Q: What does r2SCAN+rVV10 give for the (111) surface of Na2Si2Se5 (Cmcm)?
A: The E_surf is 0.2 J/m^2.

Q: What does r2SCAN+rVV10 give for the (111) surface plane of NaCa₂YTe₄ (P2/m, #10)?
A: The VBM depth below vacuum is 5.0 eV.

Q: What does r2SCAN meta-GGA give for the (12-32) surface of B13C2 (R-3m)?
A: The E_surf is 3.0 J/m^2.

Task: estimate the HSE06 hybrid DFT result for MgZn(CN2)2 (I212121).
Answer: calculated smallest direct band-gap energy Eg,dir 5.27 eV